First-principles data

Mg-Y-Rh-Ni compound Mg₃YRhNi₇ in #8, Cd-for-Mg substitution (next to 1 Mg, 9 Ni, 3 Rh and 3 Y), substituted fraction x = 1/9 by r²SCAN => lattice parameter along the a axis 8.378 angstrom, b-axis length 4.838 angstrom, lattice parameter c 8.632 angstrom, doped-site bond distance d_avg, averaged over the 16 nearest neighbours 2.957 angstrom, relative change in volume per atom 0.302 %